{"compound": "Rh2As", "space_group": "Fm-3m", "system": "(111) surface, slab: large", "method": "BEEF-vdW, on RPBE's structures", "H adsorption energy (BEEF-vdW) [eV]": 0.29, "S adsorption energy (BEEF-vdW) [eV]": -0.63, "ΔE_H* − ΔE_S* from BEEF-vdW [eV]": 0.92}
{"compound": "Cs4KAu4Br", "space_group": "P4/mmm", "method": "r2SCAN+rVV10", "formation energy from the elements [eV atom⁻¹]": -0.6}